Calculated properties

freestanding HfO$_2$ thin film with (111) surfaces and 8 cation layers derived from the cubic P-43m structure, bare surfaces, constrained to its original symmetry | r2SCAN+rVV10 (remark: this method missed its lab check; keeps its phase only while its symmetry is held) | change from the bulk in the spacing between cation layers 1 and 2 (counted from the face with the higher vacuum level): -1.7 % | change from the bulk in the spacing between cation layers 2 and 3 (counted from the face with the higher vacuum level): 0.0 % | change from the bulk in the spacing between cation layers 3 and 4 (counted from the face with the higher vacuum level): -0.1 % | change from the bulk in the spacing between cation layers 4 and 5 (counted from the face with the higher vacuum level): -0.1 % | change from the bulk in the spacing between cation layers 5 and 6 (counted from the face with the higher vacuum level): -0.1 % | change from the bulk in the spacing between cation layers 6 and 7 (counted from the face with the higher vacuum level): 0.0 %
a free-standing (001) film of 6 cation layers cut from monoclinic (P21/c) Hf0.5Zr0.5O2, Hf and Zr in alternate planes, with 1 × (3 O replaced by 2 N) on each face per 27 Å² cell | r2SCAN+rVV10 (remark: not checked against measurements) | change from the bulk in the spacing between cation layers 1 and 2 (counted from the face with the higher vacuum level): -3.5 % | change from the bulk in the spacing between cation layers 2 and 3 (counted from the face with the higher vacuum level): 0.5 % | change from the bulk in the spacing between cation layers 3 and 4 (counted from the face with the higher vacuum level): 1.0 % | change from the bulk in the spacing between cation layers 4 and 5 (counted from the face with the higher vacuum level): 0.5 % | change from the bulk in the spacing between cation layers 5 and 6 (counted from the face with the higher vacuum level): -6.9 %
vacuum-separated ZrO$_2$ (011) slab containing 8 cation planes and constructed from the non-centrosymmetric orthorhombic structure (space group Pca2_1), in-plane lattice biaxially strained by -3%, c is the polar axis, negative face decorated with H⁺ and positive face with OH⁻, each at 1 per 36 Å² | r2SCAN+rVV10 (remark: not checked against measurements; it may have no barrier to the lower form; only metastable) | change from the bulk in the spacing between cation layers 1 and 2 (counted from the polarization's positive face): -20.0 % | change from the bulk in the spacing between cation layers 2 and 3 (counted from the polarization's positive face): 8.9 % | change from the bulk in the spacing between cation layers 3 and 4 (counted from the polarization's positive face): -2.6 % | change from the bulk in the spacing between cation layers 4 and 5 (counted from the polarization's positive face): 3.1 % | change from the bulk in the spacing between cation layers 5 and 6 (counted from the polarization's positive face): -0.7 % | change from the bulk in the spacing between cation layers 6 and 7 (counted from the polarization's positive face): 13.8 %